{"compound": "CsLuSeS", "space_group": "P2/m, No. 10", "system": "superlattice with 1/1 periodicity", "method": "BLYP", "average volume per atom [Å^3/atom]": 32.0}
{"compound": "PdPtSi2", "space_group": "P21/m, No. 11", "system": "superlattice with 1/1 periodicity", "method": "PET-MAD-S 1.6 (machine-learned potential)", "average volume per atom [Å^3/atom]": 15.0}
{"compound": "In2Al2PNSb2", "space_group": "P3m1, No. 156", "system": "superlattice with 1/1 periodicity", "method": "MACE-MPA-0 (machine-learned potential)", "average volume per atom [Å^3/atom]": 25.4}
{"compound": "calcium bromide chloride", "space_group": "F-43m, No. 216", "system": "superlattice with 1/1 periodicity", "method": "PW91", "average volume per atom [Å^3/atom]": 28.0}